First-principles data

Q: What does r2SCAN give for orthorhombic BaSr2Ag [Pnma]?
A: The per-atom electron population of the occupied Ba(5p) states is 6.0, the mean energy of the filled barium 5p states measured from the Fermi level is -14.55 eV, the per-atom electron population of the occupied Ag(4d) states is 9.9 and the mean energy of the filled silver 4d states measured from the Fermi level is -4.91 eV.

Q: What does r²SCAN shifted to the HSE06 gap give for monoclinic CaTi(PO4)2 [C2/c]?
A: The principal refractive index at 589 nm (53° from a) is 1.82, the refractive index n along [010] at λ = 589 nm is 1.82 and the refractive index at 589 nm at 25° to the c axis is 1.90.

Task: estimate the r2SCAN result for tetragonal Au12Zn3In [P4/mmm].
Answer: DOS at EF with SOC 0.30 per eV per atom

Task: estimate the r²SCAN shifted to the HSE06 gap result for tetragonal Pr2Fe2O3Se2 [I4/mmm] (remark: 4f levels left out).
Answer: lowest photon energy with direct absorption coefficient α_dir ≥ 1 μm⁻¹ 3.23 eV, theoretical offset of the absorption onset above the band gap 0.32 eV, lowest photon energy with direct absorption coefficient α_dir ≥ 10 μm⁻¹ 3.28 eV, absorption coefficient at 589 nm from direct transitions 0.00 per μm and limiting efficiency of a 0.5-micrometre-thick solar cell based on the direct absorption spectrum 2.4 %

Q: What does r²SCAN+rVV10 give for Rb8HBr3Cl4 [R-3m]?
A: The average net Bader charge per Rb atom is 0.84 e, the average net Bader charge per H atom is -0.79 e, the average net Bader charge per Br atom is -0.83 e and the average net Bader charge per Cl atom is -0.86 e.

Task: estimate the r2SCAN result for Pd7InAs2 [I4/mmm].
Answer: average net Bader charge per Pd atom -0.16 e, average net Bader charge per In atom 0.84 e and average net Bader charge per As atom 0.14 e

Q: What does r2SCAN give for Mg16IrAl12 [Cm]?
A: The average net Bader charge per Mg atom is 1.42 e, the average net Bader charge per Ir atom is -4.60 e and the average net Bader charge per Al atom is -1.51 e.

Q: What does r2SCAN give for cubic Hf2MoIr [Fm-3m]?
A: The ε″ (interband, 0.5 eV) is 45, the ε″ (interband, 0.75 eV) is 30, the ε″ (interband, 1 eV) is 19, the ε″ (interband, 1.25 eV) is 14, the ε″ (interband, 1.5 eV) is 17 and the ε″ (interband, 2 eV) is 23.